DFT results

DFT (r2SCAN) run on Pd12AlSn3 (space group P4/mmm) finished: unscreened plasma energy of the conduction electrons = 3.05 eV, minimum unscreened plasma energy over polarizations = 2.74 eV, plasmonic quality factor −ε1/ε2 at 633 nm = 0.21, solar-weighted absorptance of an optically thick sample = 36 %, visible light transmittance of a 10 nm film = 15 %, hyperbolic window width = 0.00 eV
DFT (r2SCAN) run on SnNi2Hf2 (space group No. 127) finished: Bader partial charge averaged over Hf sites = 1.55 e, Bader partial charge averaged over Ni sites = -1.26 e, Bader partial charge averaged over Sn sites = -0.57 e
GW (G0W0@r2SCAN) run on LiYB4H16 (space group No. 111) finished: theoretical smallest direct gap = 9.34 eV, Z_VBM = 0.81, quasiparticle renormalization factor Z at the CBM = 0.84, theoretical band-gap energy (incl. SOC) = 9.03 eV, theoretical minimum direct band gap with spin-orbit coupling = 9.32 eV
DFT (r2SCAN) run on Ca3TeO6 (space group No. 148) finished: elastic constant C11 = 193 GPa, elastic constant C12 = 70.3 GPa, elastic constant C13 = 81.3 GPa, elastic constant C33 = 155 GPa, elastic constant C44 = 48.4 GPa, elastic constant C14 = 0.8 GPa